Simulation summary

According to HSE06, the Sr-Pt-Al compound SrPt3Al2 [P6/mmm] (remark: not checked against measurements; the lattice has imaginary phonons at 295 K in one or more functionals) has a S_F, summed over both spins of 19.0 Å⁻², a ⟨v_F⟩ of 11.7 ×10⁵ m/s and a N(E_F) of 0.209 states/(eV atom).